Simulation summary

La3RhO7 (Cmcm) was studied in r2SCAN shifted to the HSE06 gap, where its refractive index n_a at 589 nm equals 3.09, its refractive index n_b at 589 nm equals 3.05 and its refractive index n in the crystallographic c direction at λ = 589 nm equals 2.90.

CaLaY2Ru (P4/mmm) was studied in r2SCAN, where its V_zz(Ca) equals -0.17 ×10²¹ V/m², its EFG asymmetry parameter η at the Ca site equals 0.00, its magnitude of e²qQ/h at the Ca site equals 0.166 MHz, its highest NQR transition frequency for Ca equals 0.036 MHz, its V_zz(La) equals 1.68 ×10²¹ V/m² and its EFG asymmetry parameter η at the La site equals 0.00.

Within r2SCAN, HfZnAl (P-6m2) is found to have an unscreened plasma frequency of 4.31 eV, a √⟨v_F²⟩ of 6.31 ×10⁵ m/s, a figure of merit ρ_0λ of 17.2 ×10⁻¹⁶ Ω m², a smallest intraband plasma frequency of 3.23 eV, a plasma frequency along the direction where it is highest of 5.91 eV and a best-axis ρλ of 9.68 ×10⁻¹⁶ Ω m².

Within r2SCAN, Bi2MgInO6 (R3) is found to have a density-of-states mass of conduction electrons of 1.1 m_e, a 300 K effective density of conduction-band states N_C of 2.7e+19 cm⁻³, a splitting between the lowest CB and the next like-spin CB of 3.98 eV, a separation between the spin-up and spin-down conduction band minima of 3.33 eV, a valence-band hole effective mass of 3.8 m_e and a hole DOS effective mass of 9.9 m_e.

NbRuAu (Cmcm) was studied in r2SCAN, where its mean Bader basin volume V_Bader of Nb equals 13.3 Å3, its mean Bader basin volume V_Bader of Ru equals 17.2 Å3 and its mean Bader basin volume V_Bader of Au equals 18.4 Å3.

Within r2SCAN, HfTi2Zn3 (P-3m1) is found to have an imaginary part of the interband dielectric function at 3 eV of 15 and an imaginary part of the interband dielectric function at 5 eV of 7.7.

Within r2SCAN, PtAsS (P213) is found to have a magnitude of e²qQ/h at the S site of 7.80 MHz and a highest NQR transition frequency for S of 3.90 MHz.

Rb3Dy3US8 (R-3m) was studied in HSE06 (remark: 4f levels left out), where its calculated minimum direct energy gap equals 2.73 eV.